crystal, symmetry, functional, remark, ΘD (elastic) [K]
VPd3Ni2Ge3, Amm2, SevenNet-l3i5 (machine-learned potential), doubtful: it relaxed to a cell whose proportions differ from the given one's by over 8%, 277.1